DFT results

Crystal	Symmetry	Theory	Result
intermetallic Ba₆NiAg₃	P2₁/c	r²SCAN	average volume of barium atoms by Bader partitioning 38.2 Å^3; average volume of nickel atoms by Bader partitioning 37.6 Å^3; average volume of silver atoms by Bader partitioning 50.5 Å^3
RbInPo₂	I4/mcm	r2SCAN+rVV10	average volume of rubidium atoms by Bader partitioning 28.1 Å^3; average volume of indium atoms by Bader partitioning 25.3 Å^3; average volume of polonium atoms by Bader partitioning 49.6 Å^3
La6GeAs3S2	C2/m	r2SCAN+rVV10	average volume of lanthanum atoms by Bader partitioning 23.1 Å^3; average volume of germanium atoms by Bader partitioning 35.6 Å^3; average volume of arsenic atoms by Bader partitioning 34.8 Å^3; average volume of sulfur atoms by Bader partitioning 30.6 Å^3
CuMn₄AlSe₈ (copper manganese aluminum selenide)	F4̄3m	r²SCAN	average volume of copper atoms by Bader partitioning 15.1 Å^3; average volume of manganese atoms by Bader partitioning 11.3 Å^3; average volume of aluminum atoms by Bader partitioning 6.8 Å^3; average volume of selenium atoms by Bader partitioning 28.9 Å^3
intermetallic Ca₆Ir₇Al₁₆	Fm3̄m	r²SCAN	average volume of calcium atoms by Bader partitioning 13.7 Å^3; average volume of iridium atoms by Bader partitioning 38.2 Å^3; average volume of aluminum atoms by Bader partitioning 8.8 Å^3
UO(P2O7)	C2/m	r2SCAN+rVV10	average volume of uranium atoms by Bader partitioning 14.7 Å^3; average volume of phosphorus atoms by Bader partitioning 2.9 Å^3; average volume of oxygen atoms by Bader partitioning 16.3 Å^3
CsTcBr₆ (cesium technetium bromide)	C2/m	r2SCAN+rVV10	average volume of cesium atoms by Bader partitioning 37.6 Å^3; average volume of technetium atoms by Bader partitioning 13.5 Å^3; average volume of bromine atoms by Bader partitioning 34.5 Å^3
intermetallic CaMgPt	Pnma	r²SCAN	average volume of calcium atoms by Bader partitioning 14.2 Å^3; average volume of magnesium atoms by Bader partitioning 7.5 Å^3; average volume of platinum atoms by Bader partitioning 43.1 Å^3
Cu₄SnS₄ (copper tin sulfide)	P2₁/c	r²SCAN	average volume of copper atoms by Bader partitioning 13.7 Å^3; average volume of tin atoms by Bader partitioning 19.4 Å^3; average volume of sulfur atoms by Bader partitioning 23.3 Å^3
Bi₂TeSI₂	Pm	r2SCAN+rVV10	average volume of bismuth atoms by Bader partitioning 25.2 Å^3; average volume of tellurium atoms by Bader partitioning 43.7 Å^3; average volume of sulfur atoms by Bader partitioning 33.9 Å^3; average volume of iodine atoms by Bader partitioning 46.0 Å^3
K₃Pm₂DyS₆ (potassium promethium dysprosium sulfide)	C2/m	r2SCAN+rVV10	average volume of potassium atoms by Bader partitioning 20.8 Å^3; average volume of promethium atoms by Bader partitioning 18.4 Å^3; average volume of dysprosium atoms by Bader partitioning 15.9 Å^3; average volume of sulfur atoms by Bader partitioning 33.7 Å^3
C₅H₄Br₂S₄	P2₁/c	r2SCAN+rVV10	average volume of carbon atoms by Bader partitioning 9.9 Å^3; average volume of hydrogen atoms by Bader partitioning 6.1 Å^3; average volume of sulfur atoms by Bader partitioning 25.3 Å^3; average volume of bromine atoms by Bader partitioning 35.2 Å^3